r2SCAN gives an O atom (bonded to 2 In and 2 Zn at 1.99 to 2.18 Å) (the lower in coupling of 2 such) in amorphous In-Ga-Zn-O (In:Ga:Zn = 2:1:3) (defect-free, quenched sample 4) (remark: such values missed their lab check; a learned potential made the glass; the sign means little, as η is near 1) a quadrupole coupling C_Q of ¹⁷O of -2.83 MHz and a field-gradient asymmetry η of 0.97. r2SCAN gives an O atom (bonded to 1 In, 1 Ga and 1 Zn at 1.80 to 2.39 Å) in amorphous In-Ga-Zn oxide (In:Ga:Zn = 1:4:1) (defect-free, quenched sample 8) (remark: such values missed their lab check; a learned potential made the glass; the sign means little, as η is near 1) a quadrupole coupling C_Q of ¹⁷O of 5.19 MHz and a field-gradient asymmetry η of 0.94. r2SCAN gives an O atom (bonded to 3 Ga at 1.81 to 1.91 Å) in amorphous indium gallium oxide with an atomic In:Ga ratio of 1:5 (defect-free, quenched sample 5) (remark: such values missed their lab check; a learned potential made the glass) a quadrupole coupling C_Q of ¹⁷O of 5.65 MHz and a field-gradient asymmetry η of 0.81. HSE06 on r²SCAN geometries predicts that an O atom (bonded to 3 In and 1 Zn; 2.53 Å from the defect) at interstitial H (charge -1; as a hydroxyl; nearest metals In at 2.2 Å, In at 2.5 Å, Zn at 2.5 Å, In at 2.9 Å and Zn at 3.2 Å) in amorphous indium zinc oxide with an atomic In:Zn ratio of 2:1 (remark: such values missed their lab check; a learned potential made the glass; it may ionize in a larger cell; metals trap two of the electrons, and in HSE06 such forms are almost never as stable as charge +1) has a quadrupole coupling C_Q of ¹⁷O of -3.05 MHz. r2SCAN gives an O atom (bonded to 1 In and 3 Zn; to 1 In and 4 Zn without the defect; 2.14 Å from the defect) at an O vacancy (charge +2; the missing O was bonded to 4 Zn; nearest metals Zn at 1.9 Å, Zn at 2.0 Å, Zn at 2.1 Å, Zn at 2.9 Å and Zn at 3.3 Å) in amorphous indium zinc oxide with an atomic In:Zn ratio of 1:5 (remark: such values missed their lab check; a learned potential made the glass; the sign means little, as η is near 1) a quadrupole coupling C_Q of ¹⁷O of 3.04 MHz and a field-gradient asymmetry η of 0.92. HSE06 on r²SCAN geometries gives an O atom (bonded to 4 Zn at 1.95 to 2.00 Å) in amorphous gallium zinc oxide with an atomic Ga:Zn ratio of 1:2 (defect-free, quenched sample 5) (remark: such values missed their lab check; a learned potential made the glass) a quadrupole coupling C_Q of ¹⁷O of -1.28 MHz. r2SCAN gives an O atom (bonded to 3 In and 1 Zn at 2.04 to 2.49 Å) in amorphous indium zinc oxide with an atomic In:Zn ratio of 5:1 (defect-free, quenched sample 7) (remark: such values missed their lab check; a learned potential made the glass) a quadrupole coupling C_Q of ¹⁷O of 3.18 MHz and a field-gradient asymmetry η of 0.26. LAK on r²SCAN geometries gives an O atom (bonded to 3 Ga; 2.19 Å from the defect) at an O vacancy (charge +2; the missing O was bonded to 3 Ga; nearest metals Ga at 2.0 Å, Ga at 2.2 Å, Ga at 2.2 Å, Ga at 3.1 Å and Ga at 3.6 Å) in amorphous gallium zinc oxide with an atomic Ga:Zn ratio of 5:1 (remark: such values missed their lab check; a learned potential made the glass) a quadrupole coupling C_Q of ¹⁷O of 5.94 MHz. HSE06 on r²SCAN geometries gives an O atom (bonded to 2 Ga and 2 Zn at 1.93 to 2.01 Å) in amorphous Ga-Zn oxide (Ga:Zn = 2:1) (defect-free, quenched sample 4) (remark: such values missed their lab check; a learned potential made the glass) a quadrupole coupling C_Q of ¹⁷O of 2.68 MHz. HSE06 on r²SCAN geometries gives an O atom (bonded to 1 Ga and 3 Zn; 2.63 Å from the defect) at an O vacancy with one H 2.1 Å away (charge -1; as H on metal; the missing O was bonded to 1 Ga and 2 Zn; the metals nearest to the vacant site are Ga at 1.4 Å, Zn at 1.7 Å, Zn at 1.7 Å, Zn at 2.9 Å and Ga at 3.2 Å) in amorphous gallium zinc oxide with an atomic Ga:Zn ratio of 1:5 (remark: such values missed their lab check; a learned potential made the glass; metals trap two of the electrons, and in HSE06 such forms are almost never as stable as charge +1) a quadrupole coupling C_Q of ¹⁷O of -3.67 MHz. r2SCAN predicts that an O atom (bonded to 3 In and 1 Ga at 2.02 to 2.33 Å) in amorphous indium gallium oxide with an atomic In:Ga ratio of 1:1 (defect-free, quenched sample 6) (remark: such values missed their lab check; a learned potential made the glass) has a quadrupole coupling C_Q of ¹⁷O of 2.06 MHz and a field-gradient asymmetry η of 0.46. r2SCAN gives an O atom (bonded to 3 In and 1 Ga at 1.90 to 2.31 Å) in amorphous In-Ga oxide (In:Ga = 2:1) (defect-free, quenched sample 5) (remark: such values missed their lab check; a learned potential made the glass) a quadrupole coupling C_Q of ¹⁷O of -2.43 MHz and a field-gradient asymmetry η of 0.61. r2SCAN gives an O atom (bonded to 1 In, 1 Ga and 2 Zn; 2.56 Å from the defect) at an O vacancy with one H 4.3 Å away (charge -1; as H on metal; the missing O was bonded to 2 In and 2 Zn; the metals nearest to the vacant site are In at 1.7 Å, Zn at 1.9 Å, Zn at 2.0 Å, Zn at 2.6 Å and Zn at 3.3 Å) in amorphous In-Ga-Zn-O (In:Ga:Zn = 1:1:2) (remark: such values missed their lab check; a learned potential made the glass; it may ionize in a larger cell; metals trap two of the electrons, and in HSE06 such forms are almost never as stable as charge +1; includes a lasting rearrangement of the glass) a quadrupole coupling C_Q of ¹⁷O of 2.18 MHz and a field-gradient asymmetry η of 0.27. LAK on r²SCAN geometries gives an O atom (bonded to 4 Ga; to 3 Ga without the defect; 3.77 Å from the defect) at an O vacancy with one H 2.4 Å away (charge -1; as H on metal; the missing O was bonded to 4 Ga; the metals nearest to the vacant site are Ga at 1.2 Å, Ga at 1.5 Å, Ga at 3.2 Å, Ga at 3.4 Å and Ga at 3.4 Å) in amorphous Ga2O3 (a-Ga2O3) (remark: such values missed their lab check; a learned potential made the glass; metals trap two of the electrons) a quadrupole coupling C_Q of ¹⁷O of 2.59 MHz. LAK on r²SCAN geometries predicts that an O atom (neighbours Ga at 1.98 Å (which has 4 O), Zn at 2.11 Å (4 O), In at 2.12 Å (5 O), Ga at 2.22 Å (5 O); 2.39 Å from the defect) at an O vacancy (charge 0; the missing O was bonded to 3 In and 1 Ga; nearest metals In at 1.5 Å, Ga at 1.8 Å, In at 2.3 Å, In at 2.4 Å and Zn at 3.0 Å) in amorphous In-Ga-Zn oxide (In:Ga:Zn = 3:1:2) (remark: such values missed their lab check; a learned potential made the glass; it may ionize in a larger cell) has a quadrupole coupling C_Q of ¹⁷O of 3.28 MHz and a field-gradient asymmetry η of 0.49. HSE06 on r²SCAN geometries predicts that an O atom (bonded to 2 In, 1 Ga and 1 Zn; 3.99 Å from the defect) at interstitial H (charge -1; as a hydroxyl; nearest metals In at 2.7 Å, In at 2.7 Å, In at 2.7 Å, In at 2.8 Å and Ga at 3.1 Å) in amorphous In-Ga-Zn-O (In:Ga:Zn = 3:1:1) (remark: such values missed their lab check; a learned potential made the glass; metals trap two of the electrons, and in HSE06 such forms are almost never as stable as charge +1; includes a lasting rearrangement of the glass) has a quadrupole coupling C_Q of ¹⁷O of 1.83 MHz. r2SCAN predicts that an O atom (bonded to 1 In and 2 Ga at 1.82 to 2.08 Å) in amorphous indium gallium oxide with an atomic In:Ga ratio of 1:2 (defect-free, quenched sample 3) (remark: such values missed their lab check; a learned potential made the glass) has a quadrupole coupling C_Q of ¹⁷O of 4.32 MHz and a field-gradient asymmetry η of 0.36. r2SCAN gives an O atom (bonded to 1 In, 1 Ga and 2 Zn; 2.26 Å from the defect) at interstitial H (charge -1; as a hydroxyl; nearest metals Zn at 2.4 Å, Zn at 2.4 Å, Ga at 2.8 Å, In at 2.9 Å and Ga at 3.0 Å) in amorphous In-Ga-Zn-O (In:Ga:Zn = 2:1:1) (remark: such values missed their lab check; a learned potential made the glass; it may ionize in a larger cell; metals trap two of the electrons, and in HSE06 such forms are almost never as stable as charge +1) a quadrupole coupling C_Q of ¹⁷O of 4.03 MHz and a field-gradient asymmetry η of 0.56. HSE06 on r²SCAN geometries gives an O atom (bonded to 2 In and 1 Ga; 3.12 Å from the defect) at an O vacancy with one H 2.6 Å away (charge -1; as H on metal; the missing O was bonded to 3 In; the metals nearest to the vacant site are In at 1.6 Å, In at 2.2 Å, In at 2.5 Å, In at 2.8 Å and Ga at 3.0 Å) in amorphous indium gallium oxide with an atomic In:Ga ratio of 3:1 (remark: such values missed their lab check; a learned potential made the glass; it may ionize in a larger cell; metals trap two of the electrons, and in HSE06 such forms are almost never as stable as charge +1) a quadrupole coupling C_Q of ¹⁷O of 6.49 MHz. r2SCAN predicts that an O atom (bonded to 4 Zn at 1.89 to 2.41 Å) in amorphous In-Ga-Zn oxide (In:Ga:Zn = 1:1:4) (defect-free, quenched sample 6) (remark: such values missed their lab check; a learned potential made the glass) has a quadrupole coupling C_Q of ¹⁷O of 2.01 MHz and a field-gradient asymmetry η of 0.37. r2SCAN predicts that an O atom (bonded to 1 In and 2 Ga; 3.53 Å from the defect) at an O vacancy with one H 3.9 Å away (charge -1; as H on metal; the missing O was bonded to 2 In and 1 Ga; the metals nearest to the vacant site are In at 1.6 Å, In at 2.0 Å, In at 2.9 Å, In at 3.5 Å and Ga at 3.5 Å) in low-density amorphous structure of InGaZnO4 at 5.24 grams per cubic centimetre (remark: such values missed their lab check; a learned potential made the glass; metals trap two of the electrons, and in HSE06 such forms are almost never as stable as charge +1; the sign means little, as η is near 1) has a quadrupole coupling C_Q of ¹⁷O of 4.81 MHz and a field-gradient asymmetry η of 0.97. LAK on r²SCAN geometries predicts that an O atom (bonded to 1 In, 1 Ga and 1 Zn; 2.56 Å from the defect) at interstitial H (charge -1; as H on metal; nearest metals Ga at 1.6 Å, Ga at 2.0 Å, Ga at 2.9 Å, In at 3.0 Å and Zn at 3.3 Å) in amorphous In-Ga-Zn-O (In:Ga:Zn = 1:3:6) (remark: such values missed their lab check; a learned potential made the glass; usually not the lowest form at this charge) has a quadrupole coupling C_Q of ¹⁷O of 4.67 MHz. r2SCAN gives an O atom (bonded to 1 In, 1 Ga and 2 Zn at 1.85 to 2.30 Å) in amorphous In-Ga-Zn oxide (In:Ga:Zn = 2:3:1) (defect-free, quenched sample 5) (remark: such values missed their lab check; a learned potential made the glass) a quadrupole coupling C_Q of ¹⁷O of 3.22 MHz and a field-gradient asymmetry η of 0.84. HSE06 on r²SCAN geometries predicts that an O atom (bonded to 2 In and 2 Ga; to 2 In and 1 Ga without the defect; 3.28 Å from the defect) at an O vacancy holding two H (charge 0; as two H on metals; the missing O was bonded to 2 In, 1 Ga and 1 Zn; nearest metals Zn at 1.7 Å, Ga at 2.0 Å, In at 2.8 Å, In at 2.8 Å and In at 3.2 Å) in amorphous In-Ga-Zn-O (In:Ga:Zn = 3:2:1) (remark: such values missed their lab check; a learned potential made the glass; includes a lasting rearrangement of the glass) has a quadrupole coupling C_Q of ¹⁷O of -1.84 MHz.